Simulation summary

crystal	case	theory	remark	bond length C-C [Å]	bond length C-O (to the adsorbate) [Å]
diamond(111), with one H on each top C atom	surface C atom (bonded to 3 C, and to O of the adsorbate; level with the adsorbate-free surface's top heavy atom) beside reacted atomic O (turned into OH (with H from the slab, on C)), coverage 1.14 per nm²	r2SCAN+rVV10	other products may be lower	1.54	1.44